Calculated properties

Q: What does revTPSS give for PbGaAlSe4 (No. 125) (remark: doubtful: it includes the strain energy of another functional's geometry)?
A: The formation energy per atom is -0.73 eV/atom.

Q: What does LDA give for Mg2Hf3Cu (P4/mmm) (remark: doubtful: it includes the strain energy of another functional's geometry)?
A: The formation energy per atom is 0.12 eV/atom.

Q: What does r2SCAN+rVV10 give for Zr2PtS2Se4 (No. 156)?
A: The formation energy per atom is -1.25 eV/atom.

Task: estimate the PET-OMAD-S (machine-learned potential) result for Al3P2Sb (No. 8).
Answer: formation energy per atom -0.36 eV/atom

Task: estimate the r2SCAN+SOC result for Ca2AgAl7 (No. 99).
Answer: formation energy per atom -0.28 eV/atom

Q: What does MS-PBEl give for In3AlP4 (No. 160)?
A: The formation energy per atom is -0.32 eV/atom.

Task: estimate the HSE06 result for TiZn2 (No. 189).
Answer: formation energy per atom -0.16 eV/atom

Q: What does BEEF-vdW give for Si3P4 (No. 176)?
A: The formation energy per atom is 0.10 eV/atom.

Q: What does LAK give for Na2CdZrO4 (I-4) (remark: doubtful: it includes the strain energy of another functional's geometry)?
A: The formation energy per atom is -2.39 eV/atom.

Q: What does r²SCAN give for InAl3N3Sb (P3m1)?
A: The formation energy per atom is -0.57 eV/atom.

Task: estimate the HSE06 result for ZrNbSiC (No. 187).
Answer: formation energy per atom -0.78 eV/atom

Task: estimate the PBEsol result for K2NaP (F-43m).
Answer: formation energy per atom -0.22 eV/atom

Task: estimate the RPA@r2SCAN result for RbScSe2 (P-3m1).
Answer: formation energy per atom -1.82 eV/atom

As measured, SiP (Cmc21) has a formation enthalpy of -15 kcal/mol.
Task: estimate the rev-vdW-DF2 result for SiP (No. 164).
Answer: formation energy per atom -0.14 eV/atom

Q: What does mBEEF give for Ag3Si (No. 25) (remark: doubtful: it includes the strain energy of another functional's geometry)?
A: The formation energy per atom is 0.24 eV/atom.

Task: estimate the r2SCAN+rVV10 result for CuNiBi2In8 (No. 139).
Answer: formation energy per atom -0.02 eV/atom